Compound	Space group	Functional	Bulk elastic modulus [GPa]
CoRhAl₂	P4/mmm	r2SCAN	199
Y₂ZrAlN	P4/mmm	r2SCAN	108
Pt₄CuAu	P4/mmm	r2SCAN	228
Rb₃MnO₃	P2₁/c	r2SCAN+U	38
BiMnSe₂I	C2/m	r2SCAN+rVV10	39
silver hexafluoroaluminate	P2₁/c	r2SCAN	68
Ag₂InTe₃	Cc	r2SCAN+rVV10	46
KVO2(SeO4)·3H2O	P21	r2SCAN	31